Al₄BaTe₇ (space group Pc); r2SCAN+rVV10; normalized first moment of the occupied Te 5p projected density of states about the VBM: -1.94 eV